First-principles data

SiMe3(NHSiMe3) adsorbed on bare Rh(111), coverage 1.01 per nm², intact | r2SCAN+rVV10 (remark: at best metastable, as a reacted form is lower in r2SCAN+rVV10) | shortest bond from adsorbate H to surface Rh 1.93 Å | largest change in C-H bond length on adsorption 0.038 Å | largest change in Si-C bond length on adsorption 0.020 Å